Crystal  Space group  Case  Functional  Result
Cd2Hg2ZnS5  Imm2, no. 44  -  DFT (PBEsol)  elastic Debye temperature 209.0 K
TiPd7  Fm-3m, no. 225  +3% biaxial strain in the (001) plane  EAM (force field)  volume 15.4 Å³ per atom